Formula, System, Method, Remark, Initial-state oxygen 1s core-electron binding energy minus its mean value in the film without defects [eV], "ΔE_B(O 1s, initial state) with respect to the same site in the defect-free cell [eV]"
amorphous InGaZnO4 of low density (5.24 g/cm³), "O atom (bonded to 1 Ga and 2 Zn; 3.40 Å from the defect) at interstitial H (charge -1; as H on metal; nearest metals Zn at 1.7 Å, Zn at 1.8 Å, Ga at 3.3 Å, In at 3.5 Å and In at 3.6 Å)", r2SCAN, "not checked against measurements; a learned potential made the glass; usually not the lowest form at this charge; includes a lasting rearrangement of the glass; without the cell's charged background, about 0.2 eV higher per unit of positive charge; with the core hole its sign may differ", -0.20, -0.31